At the PBE level, tetragonal Hf₂N (dihafnium nitride) [P4₂/mnm, no. 136] shows a density of states within about 0.2 eV of the Fermi level of 0.408 states/eV per atom.